Simulation summary

compound  system  functional  remark  quadrupole coupling C_Q of ¹⁷O [MHz]
amorphous In-Ga-Zn-O (In:Ga:Zn = 4:2:3)  O atom (bonded to 1 In, 1 Ga and 2 Zn; 3.21 Å from the defect) at an O vacancy with one H 2.2 Å away (charge -1; as H on metal; the missing O was bonded to 2 In and 2 Ga; the metals nearest to the vacant site are In at 1.5 Å, Zn at 1.7 Å, In at 2.3 Å, Ga at 2.8 Å and Ga at 3.7 Å)  HSE06 on r2SCAN geometries  such values missed their lab check; a learned potential made the glass; metals trap two of the electrons, and in HSE06 such forms are almost never as stable as charge +1  3.55